First-principles data

Formula	Space group	Method	Cell volume per atom [A^3/atom]
tetragonal SrCu₂O₂	#141	r2SCANh	14.6
orthorhombic Fe₂B₇	#55	r²SCAN	7.2
tetragonal Sr₈YV₃O₁₆	#87	r2SCAN+U	14.1
cubic Sr₃PbPoTe₃	#221	r2SCAN+rVV10	37.1
rhombohedral Ge₃Sb₄	#166	r2SCAN+rVV10	28.0
cubic TiMnRuAl	#216	r²SCAN	14.0
monoclinic CeAlBO₅	#14	r²SCAN	11.3
monoclinic PtTiSF₆	#4	r2SCAN+U+rVV10	14.2
Ca4NiO5	P4/nmm	r2SCAN+U	12.9
Cs2TlNbSe4	P212121	HSEsol	36.3
orthorhombic CuFeSc₂O₅	#51	r2SCAN+U	12.0
rhombohedral RaBiO₃	#146	r²SCAN	19.0